First-principles data

Crystal, Symmetry, Method, Result, expt.
C6H5BF2O2, P21/c, HSE, computed least direct gap 4.58 eV; computed band gap with spin-orbit coupling 4.58 eV, -
trigonal RbPd2Se3 (rubidium palladium selenide), "P-3m1, trigonal", HSE, computed least direct gap 1.35 eV; computed band gap with spin-orbit coupling 1.26 eV, -
cubic SrFeCmHfO6, "F-43m, cubic", HSE, computed least direct gap 3.74 eV; computed band gap with spin-orbit coupling 3.46 eV, -
orthorhombic ordered Ge0.5Si0.5, "Pmma, orthorhombic", HSE, computed least direct gap 1.14 eV; computed band gap with spin-orbit coupling 0.86 eV, "Ge0.5Si0.5 (alloy, amorphous): optical gap 1.43 eV (film, hydrogenated a-Si,Ge:H, about 50 at.% Ge, magnetron sputtered, Tauc plot)"
rhombohedral Cu2CoSn3S8 (copper cobalt tin sulfide), "R-3m, rhombohedral", HSE, computed least direct gap 0.89 eV, -
orthorhombic LiAg2IBr2, "Cmc21, orthorhombic", r2SCAN+rVV10, computed least direct gap 2.46 eV; computed band gap with spin-orbit coupling 2.34 eV, -
monoclinic BaSr(CN2)I2, "Cm, monoclinic", HSE, computed least direct gap 4.91 eV; computed band gap with spin-orbit coupling 4.65 eV; computed least direct gap with spin-orbit coupling 4.78 eV, -
trigonal NiIrTeO6, "P-31c, trigonal", HSE, computed least direct gap 0.74 eV, -